DFT results

Calculations on tetragonal BaAg₂CuF₈ (I4̄, No. 82) (at p = 15 GPa) with MS-PBEl yield a calculated energy gap of 0.00 eV.
Calculations on trigonal Cr₃NbZr₂N₆ (P3m1, No. 156) (at the lattice parameters of Cr₃NbTi₂N₆) with DFT-r2SCAN yield a DOS within ~0.4 eV of EF of 0.438 states/eV per atom, a spin polarisation of the electronic states near the Fermi level of -14.29 % and a largest atomic spin magnetic moment of 2.161 Bohr magnetons.
Calculations on cubic NaSrHgBi (F4̄3m, No. 216) (-4.5% (001) biaxial strain) with DFT-r2SCAN yield an electron effective mass m* of 0.27 m_0.
With DFT-PBEsol, we obtain for tetragonal GdCuOSe (P4/nmm, No. 129) a C44 of 32.85 GPa, a largest atomic spin magnetic moment of 6.830 Bohr magnetons, a Poisson's ratio from the Hill-averaged bulk and shear moduli of 0.301, a longitudinal wave velocity of the polycrystalline aggregate of 4.228 km s⁻¹, a transverse wave speed cT in a polycrystalline solid of 2.254 km s⁻¹ and a θD from the mean sound velocity of 296.9 K.